First-principles data

β-Na2S2 was studied in DFT-r2SCAN, where its ratio of bulk modulus to shear modulus equals 1.67, its longitudinal wave speed cL equals 4.92 km/s, its S-wave velocity VS equals 2.84 km/s, its Debye velocity equals 3.15 km/s, its Debye temperature TD equals 335 K and its theoretical minimum κL equals 0.75 W m⁻¹ K⁻¹.